Calculated properties

Compound; Symmetry; Method; Remark; Result
Sr3As2; P-3m1; GLLB-SC; -; direction-averaged hole mass mh (harmonic mean) 0.409 mₑ
La2Au2S5O; P1; DFT (PBEsol); -; "direction-averaged hole mass mh (harmonic mean) 1.488 mₑ; VRH shear modulus G 17.34 GPa; Young's modulus (Voigt–Reuss–Hill average) 47.63 GPa; highest Γ-point phonon frequency of the simulation cell 408.2 cm-1; E_mix (ref. LaAuO3 and LaAuS3, both P21/m) 23.62 meV/atom; VRH Poisson's ratio 0.373"
LiMgHgBi; F-43m; DFT (r2SCAN); doubtful: the gap is so narrow that the bands may be inverted; direction-averaged hole mass mh (harmonic mean) 0.069 mₑ
tetragonal LiZnPSe4; I-4; DFT (PBEsol); -; "direction-averaged hole mass mh (harmonic mean) 0.694 mₑ; VRH shear modulus G 11.72 GPa; Young's modulus (Voigt–Reuss–Hill average) 30.59 GPa; second-order elastic constant C11 41.74 GPa; second-order elastic constant C12 13.32 GPa"
pseudocubic Si3P4; P-43m; vdW-DF; doubtful; direction-averaged hole mass mh (harmonic mean) 0.368 mₑ
trigonal B6PAs3Sb2; P3m1; GAM; -; direction-averaged hole mass mh (harmonic mean) 0.328 mₑ
rhombohedral AuRhS2; R-3m; DFT (PBEsol); -; "direction-averaged hole mass mh (harmonic mean) 0.836 mₑ; VRH shear modulus G 34.82 GPa; Young's modulus (Voigt–Reuss–Hill average) 95.36 GPa; second-order elastic constant C11 149.9 GPa; second-order elastic constant C12 71.28 GPa"
trigonal CdHgZn4Se6; P3m1; DFT (LDA); doubtful: the gap is so narrow that the bands may be inverted; direction-averaged hole mass mh (harmonic mean) 0.142 mₑ
monoclinic Ca2V2O7; C2/m; r²SCAN-L; doubtful; direction-averaged hole mass mh (harmonic mean) 3.984 mₑ
CaMg2S3; P-3m1; AK13; -; direction-averaged hole mass mh (harmonic mean) 0.749 mₑ
orthorhombic Cs2SeS2; Cmc21; DFT (PBEsol); -; "direction-averaged hole mass mh (harmonic mean) 2.261 mₑ; VRH shear modulus G 8.16 GPa; Young's modulus (Voigt–Reuss–Hill average) 20.49 GPa; VRH Poisson's ratio 0.255; longitudinal wave speed cL in a polycrystal 2.465 km s⁻¹; speed of sound (shear waves, polycrystal) 1.413 km s⁻¹"
NaAlS2; C2; mTASK; doubtful; direction-averaged hole mass mh (harmonic mean) 2.301 mₑ
tetragonal CuZn2AlTe4; I-42m; DFT (PBEsol); -; "direction-averaged hole mass mh (harmonic mean) 0.237 mₑ; VRH shear modulus G 24.93 GPa; Young's modulus (Voigt–Reuss–Hill average) 64.79 GPa; second-order elastic constant C11 75.45 GPa; second-order elastic constant C12 42.84 GPa"
orthorhombic BaBi2S4; Cmcm; DFT (LDA); doubtful; direction-averaged hole mass mh (harmonic mean) 0.402 mₑ
In2Al5P7; I-4m2; DFT (PBEsol); -; "direction-averaged hole mass mh (harmonic mean) 0.319 mₑ; VRH shear modulus G 41.01 GPa; Young's modulus (Voigt–Reuss–Hill average) 105.3 GPa; second-order elastic constant C11 145.0 GPa; second-order elastic constant C12 36.83 GPa"
tetragonal CaWSe4; I41/a; DFT (PBEsol); -; "direction-averaged hole mass mh (harmonic mean) 0.871 mₑ; VRH shear modulus G 9.85 GPa; Young's modulus (Voigt–Reuss–Hill average) 27.13 GPa; second-order elastic constant C11 62.52 GPa; second-order elastic constant C12 30.82 GPa"
InScAl6N8; P3m1; vdW-DF3-opt2; -; direction-averaged hole mass mh (harmonic mean) 0.833 mₑ
tetragonal BeCd4Se5; I-4; DFT (r2SCAN); -; direction-averaged hole mass mh (harmonic mean) 0.293 mₑ
cubic Ba2GaTaO6; Fm-3m; DFT (LDA); -; direction-averaged hole mass mh (harmonic mean) 1.222 mₑ
triclinic CuAgZnSiSTe3; P1; HISS; doubtful; direction-averaged hole mass mh (harmonic mean) 0.470 mₑ
tetragonal Cd2GeS4; I-4; DFT (r2SCAN); doubtful; direction-averaged hole mass mh (harmonic mean) 1.188 mₑ
rhombohedral NaIrTe2; R3m; DFT (PBEsol); -; "direction-averaged hole mass mh (harmonic mean) 0.480 mₑ; VRH shear modulus G 14.49 GPa; Young's modulus (Voigt–Reuss–Hill average) 39.47 GPa; second-order elastic constant C11 112.2 GPa; second-order elastic constant C12 38.72 GPa"
monoclinic NaLiAg2Sr2S4; Cm; BEEF-vdW; -; "direction-averaged hole mass mh (harmonic mean) 0.647 mₑ; E_mix (ref. NaLi3Sr2S4 and NaAg3Sr2S4, both Cm) -3.643 meV/atom"
tetragonal AsNbO4; I41/a; r²SCAN+rVV10; -; direction-averaged hole mass mh (harmonic mean) 0.979 mₑ